Computed values

Crystal	Symmetry	System	Theory	Result	experiment
FeSn2	Fmmm	+2% uniaxial strain along [001]	WC	N(E) within ~0.4 eV of E_F 0.522 states/eV per atom; largest local magnetic moment (spin contribution) 1.712 μ_B	unstrained FeSn2 (C16 (CuAl2 type), I4/mcm): ordered moment = 1.64 μB (for Fe, 5 K)
FeCoPtNi	Pmmm	biaxially strained by -1.6% in the (010) plane	DFT (PBEsol)	volume 12 Å3/atom	-